| formula | symmetry | case | functional | result |
|---|---|---|---|---|
| Cd₃ZnTe₄ | I4̄2m | aluminum replacing zinc (AlZn), in the growth environment that most promotes this defect | r2SCAN+rVV10 with HSE06 band edges | formation energy with Fermi level in mid gap -0.13 eV |
| Mo₂MnB₂(201) | P4/mbm | outermost layer B, subsurface Mo | DFT-r2SCAN | tensile surface stress averaged over directions 3.0 N/m |
| CdSe₀.₉Te₀.₁ | P6₃mc | random alloy | r2SCAN+rVV10 | mixing energy 3.9 meV/atom; interaction parameter 0.087 eV per shared site; density 5.62 g/cm³; volume above Vegard's law -0.1 % |
| BaLa₂ZnO₅(102) | I4/mcm | outermost layer La, subsurface O, from the bulk band edges | DFT-r2SCAN | electron affinity 0.51 eV |